Simulation summary

r2SCAN+U predicts that nickel(II) metavanadate (NiV₂O₆) [P1̄, #2] has an electron density of states mass of 5.7 m_e, an effective density of conduction states at 300 K of 3.4e+20 per cm³, a distance to the next conduction band of its spin of 0.00 eV, a distance to the conduction bottom of the other spin of 0.03 eV, a hole mass of 5.5 m_e and a hole density of states mass of 4.2 m_e.